DFT results

| crystal | space group | case | method | result |
|---|---|---|---|---|
| Pb2ZrSnO6 | Amm2 | - | DFT (PBEsol) | lattice parameter a 4.127 angstrom; b lattice parameter 8.210 angstrom; unit-cell parameter c 8.303 angstrom; density 8.503 g/cm3; average nearest-neighbour interatomic distance 2.137 angstrom; minimum distance from O to its nearest neighbors 1.993 angstrom |
| ZrMoSe2Te2 | - | 2D sheet | DFT (PBEsol) | density of states within about 0.2 eV of the Fermi energy 0.633 states/eV per atom |
| TiNiAl | Amm2, No. 38 | - | DFT-LDA | density of states within about 0.4 eV of the Fermi energy 1.000 states/eV per atom; spin polarization near E_F 5.09 %; largest atomic spin magnetic moment 0.315 Bohr magnetons |
| CoAgSi2 | Pmc21 | -2% biaxial strain in the (100) plane | DFT (PBEsol) | cell volume per atom 13.6 A^3/atom |